Calculated properties

Sr3Zn3Si2Ge (R32) | DFT-PBEsol | D(E) averaged from about 0.4 eV below to about 0.4 eV above E_F: 0.371 states/eV per atom | G_Hill: 38.86 GPa | aggregate Young's modulus Y (VRH): 94.05 GPa | maximum zone-centre phonon frequency ω_max of the modelled cell: 316.6 cm-1 | E_mix (ref. SrZnSi and SrZnGe, both P-6m2): -0.184 meV/atom | Poisson's ratio (Hill): 0.210
Rb2KPdF6 (I4/m), neutral interstitial F (F_i), 30 atoms per supercell | DFT-PBEsol | D(E) averaged from about 0.4 eV below to about 0.4 eV above E_F: 0.423 states/eV per atom
Au5Ag2In6Sb2 (P1) | hybrid DFT (HSE06) | D(E) averaged from about 0.4 eV below to about 0.4 eV above E_F: 0.265 states/eV per atom
ZrTi2N (Cmmm), neutral interstitial Zr (Zr_i), 36 atoms per supercell | r²SCAN+rVV10 | D(E) averaged from about 0.4 eV below to about 0.4 eV above E_F: 0.558 states/eV per atom
PdAgCu4Sn2 (Pm), neutral Pd on the Ag site (PdAg), 32 atoms per supercell | SG4 | D(E) averaged from about 0.4 eV below to about 0.4 eV above E_F: 0.326 states/eV per atom
Ti5VPd3 (Fmm2) | DFT-PBEsol | D(E) averaged from about 0.4 eV below to about 0.4 eV above E_F: 0.941 states/eV per atom | E_mix (ref. Ti2Pd and V2Pd, both I4/mmm): 7.475 meV/atom
ScMnRh2 (P4/mmm), Zr-on-Sc substitution (ZrSc), sublattice concentration 1/8 | DFT-PBEsol | D(E) averaged from about 0.4 eV below to about 0.4 eV above E_F: 0.495 states/eV per atom | near-E_F spin polarization: 42.01 % | total magnetic moment per cell: 34.94 Bohr magnetons | highest spin magnetic moment among all atomic sites: 3.714 Bohr magnetons
V3Al (Pm-3n), Hg-on-Al substitution (Hg_Al), sublattice concentration 1/8 | r²SCAN+rVV10 | D(E) averaged from about 0.4 eV below to about 0.4 eV above E_F: 1.242 states/eV per atom | near-E_F spin polarization: -8.03 % | total magnetic moment per cell: 9.784 Bohr magnetons | highest spin magnetic moment among all atomic sites: 0.349 Bohr magnetons